Computed values

1. SmNiPdP2 (I-4m2, #119): r²SCAN (remark: 4f moments left out) magnetization M 0.00 Bohr magnetons per atom
2. BaIr2B2 (I4/mmm), (001) surface: r²SCAN γ_surf 0.89 J/m²
3. NaAcPo2 (R-3m): HSE calculated E_gap 1.91 eV
4. Na4BaO3 (R-3m, #166): r²SCAN magnetization M 0.00 Bohr magnetons per atom